- 4H-silicon carbide, S–N complex (S_C–N_i), 4H polytype, charge +1, on the C site with 4 Si at 1.88 to 1.90 Å, atom: S with 4 Si at 2.14 to 2.19 Å and 1 N at 2.64 Å, part of the defect: r2SCAN ΔSCF (remark: such values missed their lab check, which had only other elements) ΔEB(S 2p) relative to S_C (q = +2) -0.63 eV, S 2p BE shift due to initial-state effects, relative to the S-on-C defect at q = +2 -0.64 eV, final-state relaxation contribution to the S 2p BE shift (reference: S on the C sublattice at charge +2) 0.01 eV